DFT results

| Crystal | Symmetry | System | Method | Result |
|---|---|---|---|---|
| YBO2Te | Cmc2_1 | (120) face, terminated by Te (out of YTe), with O, B, Y (out of YTe) and O beneath | r2SCAN meta-GGA | mean tensile surface stress (τ11 + τ22)/2 0.4 N/m |
| AuLa3SiS7 | P6_3 | (11-20) face, terminated by half a layer of Au2Si2S2, with S beneath | r2SCAN meta-GGA | surface relaxation Δz of the outer Au atoms (relative to the slab center, outward positive) -0.31 Å; surface relaxation Δz of the outer Si atoms (relative to the slab center, outward positive) -0.92 Å; surface relaxation Δz of the outer S atoms (relative to the slab center, outward positive) -0.19 Å |